{"compound": "amorphous InGaZnO4", "system": "In atom (bonded to 6 O; to 5 O without the defect; 3.12 Å from the defect) at interstitial H (charge -1; as a hydroxyl; nearest metals Zn at 2.2 Å, Ga at 2.2 Å, Ga at 2.6 Å, Zn at 2.8 Å and In at 3.1 Å)", "method": "LAK on r2SCAN geometries", "remark": "such values missed their lab check, which had only other elements; a learned potential made the glass; metals trap two of the electrons, and in HSE06 such forms are almost never as stable as charge +1; includes a lasting rearrangement of the glass", "¹¹⁵In NQCC (C_Q) [MHz]": -338}